Compound & Space group & System & Functional & Remark & Electron affinity [eV] \\
\hline
GeCSi₄ (110) & No. 2 & 13.8 Å film & HSE06@PBE & doubtful: the step to a band edge, which was taken from another method's bands, may not hold here & 4.53 \\
Zn3S2Se & R3m & (11-20) surface, 5.8 Å film & DFT (LDA) & - & 3.29 \\
alpha-HGaO2 & Pnma & (010) surface, 7.4 Å film & DFT-PBEsol & - & 4.13 \\
BaMoS₄ (barium molybdenum sulfide) & No. 88 & (001) surface, 4.1 Å film & HSE06@PBE & - & 3.68 \\